Simulation summary

According to DFT-LDA, an antiparallel bilayer of H-WTe2 in AbA CbC stacking (sites labeled bottom to top, uppercase for anions and lowercase for cations) (remark: not checked against measurements) has a stacking energy relative to AbA BaB of 65.71 meV per unit cell, a perpendicular distance between facing atomic planes of neighbouring layers of 3.603 Å, an interlayer shear phonon frequency with the layers treated as rigid of 6.9 cm^-1 and an interlayer breathing mode frequency in the rigid-layer approximation of 18.2 cm^-1.

According to r2SCAN meta-GGA, an O atom (bonded to 2 In and 2 Zn; 2.93 Å from the defect) at an O vacancy holding one H (charge +1; as H on metal; the missing O was bonded to 4 In; nearest metals In at 2.1 Å, In at 2.2 Å, In at 2.4 Å, In at 2.8 Å and Zn at 3.7 Å) in amorphous In-Zn oxide (In:Zn = 2:1) (remark: such values missed their lab check; a learned potential made the glass; the structure isn't a minimum in HSE06) has a C_Q (e²qQ/h) of ¹⁷O of 4.00 MHz and an EFG asymmetry parameter η of 0.41.

At the r2SCAN meta-GGA level, the recoil ejection of ZnCl from the surface of initially bare amorphous InGaZnO4, then modified (added HCl: 7.7 per nm²) (kick along the outward normal to the group ZnCl as a whole with ligands that it shared with its neighbours, which has 1 Zn-O, 2 Zn-Cl and 1 Cl-Zn bonds to the surface and whose Zn lies 0.91 Å below the highest atom, 1.16 nm² cell at 0 K) (remark: a learned potential made the glass) shows a mean Bader charge on the bonded Cl neighbors before the kick of -0.60 e, a mean Bader charge on the bonded O neighbors before the kick of -1.28 e and a mean Bader charge on the bonded Zn neighbors before the kick of 1.21 e.

At the r²SCAN ΔSCF on r²SCAN+rVV10 geometries level, a surface Ge atom (bonded to 3 Ge, and to W of the adsorbate; 0.2 Å below the adsorbate-free surface's top heavy atom) beside reacted W(CO)6 (split into C5O5W (on Ge) and CO (on Ge)) on pristine p(2×2)-reconstructed Ge(100) with buckled dimers (coverage = 0.78/nm2) (remark: its lab check passed, but had no case like this; a 3p hole stands in for the 3d one; other products may be lower) shows a BE(Ge 3d5/2) relative to E$_{vac}$ of the surface prior to adsorption (single-line experimental calibration) of 33.78 eV, a XPS chemical shift of Ge 3d5/2 from the substrate component of -0.02 eV, an initial-state Ge 3d5/2 chemical shift referenced to the substrate signal of -0.06 eV and a Ge 3d5/2 final-state shift vs. the substrate line of 0.04 eV.

According to r2SCAN meta-GGA, cleavage on the (101) plane of SiO$_2$ (P4$_1$2$_1$2) (α-cristobalite structure, cut between atomic planes 0.43 Å apart, with O outermost on both sides) has a rigid-body separation energy E$_{sep}$ at a crack opening of 0.15 Å of 0.215 J/m2, a rigid-body separation energy E$_{sep}$ at a crack opening of 0.3 Å of 0.686 J/m2, a rigid-body separation energy E$_{sep}$ at a crack opening of 0.45 Å of 1.246 J/m2, a rigid-body separation energy E$_{sep}$ at a crack opening of 0.6 Å of 1.810 J/m2, a rigid-body separation energy E$_{sep}$ at a crack opening of 0.8 Å of 2.502 J/m2 and a rigid-body separation energy E$_{sep}$ at a crack opening of 1.05 Å of 3.227 J/m2.

At the r2SCAN meta-GGA level, an excess oxygen atom in a-ZrB$_2$ (averaged over cells, excluding ZPE) (remark: not checked against measurements; a most stable site has a host atom moved to another place, and a lower one may have been missed; a cell of the glass isn't fully settled; the settled glass's own saddles weren't calculated, which makes the barrier unsure; for H in metallic glasses such barriers are mostly above the measured ones; a learned potential made the glass) shows an energy barrier to diffusion E$_{diff}$ of 2.89 eV.

According to PW6B95-D3(BJ)//ωB97X-D3(BJ), the gas-phase formation of RuOF$_3$I and AlFI$_2$ from RuOF$_4$ and AlI$_3$ via ligand exchange (remark: not checked against measurements) has an enthalpy of the singlet transition state for step 2 of 2 relative to the separated reactants at 298 K of -130.4 kJ/mol.

At the HSE06 hybrid DFT level, Sc on Sn's site in Zn2SnO4 (P4122) (with the pure elements as reservoirs) (remark: a hybrid suits this metal reservoir poorly; not checked against measurements) shows a defect formation energy at mid-gap of -3.47 eV, a ground-state defect charge for E$_F$ − E$_V$ = E$_g$/2 of -1 e, a formation energy in the +1 charge state with the Fermi level at the valence band maximum of -3.63 eV and a formation energy in the -1 charge state with the Fermi level at the valence band maximum of -1.82 eV.

At the G0W0@ωB97X-D3(BJ)//ωB97X-D3(BJ) level, gaseous Rh(NH2)3 (name: triamidorhodium) (remark: not checked against measurements) shows a vertical ionization energy from occupied level 1 (counted from the HOMO, degenerate levels as one) of 7.7 eV, a vertical ionization energy from occupied level 2 (counted from the HOMO, degenerate levels as one) of 8.7 eV, a vertical ionization energy from occupied level 3 (counted from the HOMO, degenerate levels as one) of 8.8 eV, a vertical ionization energy from occupied level 4 (counted from the HOMO, degenerate levels as one) of 10.2 eV, a vertical ionization energy from occupied level 5 (counted from the HOMO, degenerate levels as one) of 14.1 eV and a vertical ionization energy from occupied level 6 (counted from the HOMO, degenerate levels as one) of 14.1 eV.

According to harmonic transition-state theory on rev-vdW-DF2, the reaction RhH(CO)4* → Rh(CO)4* + H* on Rh(111) precovered with 6.0 CO per nm² (1.01 nm² cell) (remark: this method missed its lab check on clean surfaces' barriers; a ligand is bound by another atom than usual; an adsorbed state may be short-lived; it may split as it lands; the layer rearranges into a higher form than its reference, and a lower one may exist) has a log10 of the forward rate constant in s⁻¹ at 200 °C of 11.1, a log10 of the forward rate constant in s⁻¹ at 300 °C of 11.5 and a log10 of the forward rate constant in s⁻¹ at 400 °C of 11.7.

According to PBEsol ΔSCF on r²SCAN+rVV10 geometries, a Ti atom (bonded to 4 N, and to 2 Si of the surface) of intact adsorbed Ti(NMe2)4 on clean (001)-oriented C54 TiSi$_2$ surface (coverage = 0.64/nm2) (remark: its lab check passed, but had no case like this; the thin slab distorts; the surface is metastable, as it has a lower form; partly dissociated, with a bond stretched by over 18%; less sure for a transition metal in a compound) has a XPS chemical shift of Ti 2p3/2 from the substrate component of 1.58 eV.

According to rev-vdW-DF2, atomic Cl adsorbed on Ni-terminated δ-Ni2Si(100) (axes b < a < c) precovered with 3.8 N(CH3)2 per nm² (1.05 nm² cell) (remark: the layer rearranges into a higher form than its reference, and a lower one may exist) has a sum of net atomic Bader charges over the adsorbate of -0.55 e, a ΔWF on adsorption of 0.23 eV and a wavenumber of the stiffest harmonic adsorbate mode of 221 cm^-1.

At the RPBE level, Ta diffusion along the [1$\bar{1}$00] symmetric tilt boundary with a (11$\bar{2}$2) boundary plane in hcp Ru (remark: the same calculation in r2SCAN missed its lab check) shows a segregation energy relative to the most stable site in bulk Ru (negative = favourable) of -0.32 eV.

According to detailed balance with unit sticking on r²SCAN+rVV10//rev-vdW-DF2, CH$_3$CHCH$_2$ on Pt(111) (remark: the same calculation in rev-vdW-DF2 missed its lab check on binding energies) has a lg(k$_{des}$/s⁻¹) at T = 200 °C of -0.8, a lg(k$_{des}$/s⁻¹) at T = 300 °C of 2.4 and a lg(k$_{des}$/s⁻¹) at T = 400 °C of 4.6.

At the r²SCAN-D4//ωB97X-D3(BJ) level, the gas-phase formation of MoO(CH$_3$)$_4$ and Al(CH$_3$)$_2$Cl from MoO(CH$_3$)$_3$Cl and Al(CH$_3$)$_3$ via ligand exchange (remark: not checked against measurements; the saddle lies below the separated products; a lower saddle may exist) shows an enthalpy of activation at 298 K (singlet pathway, from separated reactants) of -24.9 kJ/mol.

According to LAK on r²SCAN geometries, an O atom (bonded to 1 Ga and 3 Zn at 1.95 to 2.11 Å) in amorphous Ga-Zn-O with Ga:Zn = 1:5 (defect-free, melt-quenched sample 3) (remark: such values missed their lab check; a learned potential made the glass) has a C_Q (e²qQ/h) of ¹⁷O of 1.97 MHz.

At the binary-encounter-Bethe (BEB) theory on G0W0 levels//ωB97X-D3(BJ) level, gaseous AlH2(NEtMe2) (name: (ethyldimethylamine)dihydridoaluminium) (remark: this method missed its lab check) shows a maximum total EI cross section of 18.7 Å².

At the G0W0@ωB97X-D3(BJ)//ωB97X-D3(BJ) level, gaseous GaMe2(OMe) (name: methoxodimethylgallium) (remark: not checked against measurements) shows a vertical ionization energy from occupied level 2 (counted from the HOMO, degenerate levels as one) of 10.1 eV, a vertical ionization energy from occupied level 3 (counted from the HOMO, degenerate levels as one) of 10.6 eV, a vertical ionization energy from occupied level 4 (counted from the HOMO, degenerate levels as one) of 12.7 eV, a vertical ionization energy from occupied level 5 (counted from the HOMO, degenerate levels as one) of 14.1 eV, a vertical ionization energy from occupied level 6 (counted from the HOMO, degenerate levels as one) of 14.7 eV and a vertical ionization energy from occupied level 7 (counted from the HOMO, degenerate levels as one) of 15.0 eV.

At the LAK on r²SCAN geometries level, an O atom (bonded to 2 In, 1 Ga and 1 Zn; 3.28 Å from the defect) at an O vacancy (charge 0; the missing O was bonded to 2 In and 2 Zn; nearest metals In at 1.6 Å, In at 1.9 Å, Zn at 2.3 Å, Zn at 2.7 Å and Zn at 2.9 Å) in non-crystalline In–Ga–Zn oxide with [In]:[Ga]:[Zn] = 5:1:6 (remark: such values missed their lab check; a learned potential made the glass) shows a C_Q (e²qQ/h) of ¹⁷O of 3.18 MHz.

According to RPBE ΔSCF on r²SCAN+rVV10 geometries, an N atom (bonded to 2 H and N) of intact adsorbed N2H4 on clean Al(111) (coverage = 0.91/nm2) (remark: its lab check passed, but had no case like this) has a binding energy of the N 1s photoemission line (zero at the Fermi level, calibrated using one measured line) of 400.20 eV.

At the r2SCAN meta-GGA level, Pd$_2$Al$_3$ (P$\bar{3}$m1) (D5₁₃, tension along [2$\bar{1}$$\bar{1}$0] with the transverse and shear stresses relaxed to zero) shows an effective elastic modulus of the slowest sound wave at tensile strain ε = 10% of 28.0 GPa and an effective elastic modulus of the slowest sound wave at tensile strain ε = 12.5% of 23.2 GPa.

At the r2SCAN meta-GGA level, an O atom (bonded to 2 Ga and 1 Zn; 2.49 Å from the defect) at an O vacancy holding one H (charge -1; as H on metal; the missing O was bonded to 2 Ga and 1 Zn; nearest metals Zn at 1.7 Å, Ga at 1.9 Å, Zn at 2.5 Å, Zn at 3.0 Å and Ga at 3.1 Å) in amorphous Ga-Zn oxide (Ga:Zn = 1:1) (remark: such values missed their lab check; a learned potential made the glass; metals trap two of the electrons; includes a lasting rearrangement of the glass) shows a C_Q (e²qQ/h) of ¹⁷O of 4.52 MHz and an EFG asymmetry parameter η of 0.61.

According to HSE06 hybrid DFT, Mo at the Si position in 4H-SiC (4H polytype, charge 0, spin 1, on the quasi-cubic site of Si, about C3v symmetry, nucleus: C with 3 Si at 1.87 Å and 1 Mo at 2.07 Å, 2.07 Å from the atom with the most spin) has a ¹³C Fermi contact term a of -14.3 MHz, an anisotropic ¹³C HFC A$_{aniso}$ (A∥ = A$_{iso}$ + 2A_aniso) of -0.30 MHz, a Voronoi atomic spin population ρ of 0.037 electrons, a s contribution to the site's PAW-sphere spin magnetisation of -0.004 electrons and a p-projected spin magnetization within the atom's PAW sphere of -0.011 electrons.

According to r²SCAN ΔSCF on r²SCAN+rVV10 geometries, a C atom (in C10H24N3W; bonded to N and 3 C; one of 2 alike) of reacted W(NtBu)2(NMe2)2 (split into C10H24N3W (on Mo) and C2H6N (on Mo)) on bare Mo(110) (coverage 0.65 per nm²) (remark: not checked against measurements; other products may be lower) has a core-level C 1s binding-energy shift (relative to C bonded to N and 3 C in gaseous W(NtBu)2(NMe2)2, after adding the adsorbate-free surface's work function) of -0.21 eV, an initial-state part of the C 1s shift (relative to C bonded to N and 3 C in gaseous W(NtBu)2(NMe2)2, after adding the adsorbate-free surface's work function) of 1.72 eV and a final-state (screening) part of the C 1s shift (relative to C bonded to N and 3 C in gaseous W(NtBu)2(NMe2)2, after adding the adsorbate-free surface's work function) of -1.93 eV.